First-principles data

crystal & symmetry & case & method & remark & result & experiment \\
\hline
Ca2Rh2Ge & Fdd2, No. 43 & - & r2SCAN & - & density 5.71 g cm⁻³; energy above the convex hull of competing phases 13 meV per atom; E_coh 4.48 eV/atom; N(EF) 0.41 per eV per atom & - \\
LiPrSb2 & P4/nmm, No. 129 & - & r2SCAN+rVV10 & 4f moments left out & net magnetization 0.00 μB per atom & - \\
Th3CoIr2Ga3 & P-62m, No. 189 & spin-restricted & r2SCAN & - & average volume per atom 20.0 A^3/atom & - \\
rhombohedral Gd2Fe17 & R-3m & - & r2SCAN & - & density 7.98 g cm⁻³; energy above the convex hull of competing phases 2 meV per atom; E_coh 4.60 eV/atom; N(EF) 0.47 per eV per atom & density = 8.024 g/cm³ (Th2Zn17 type, X-ray density) \\